| compound | symmetry | method | energy offset between the first and second valence bands [eV] |
|---|---|---|---|
| monoclinic K2MgMo4O16Zr | C2/m, no. 12 | r²SCAN | 0.11 |
| C18H18SiSn | P-1 | r2SCAN+rVV10 | 0.00 |